## Pt2CdZn (P4/mmm)
GGA-PBEsol results
cell length a: 2.9024 Å
c: 7.249 Å
lab value: a = 2.9, c = 7.24 Å (Guinier powder diffraction)